First-principles data

compound  space group  case  theory  remark  highest optical phonon frequency at Γ [1/cm]
Al3 As2 In4 Sb5  R3m  -  MACE-MPA-0 (machine-learned potential)  without LO-TO splitting  309
scandium monogermanide  Cmcm  (001) in-plane biaxial strain of +0.8%  PET-MAD-S 1.6 (machine-learned potential)  without LO-TO splitting  261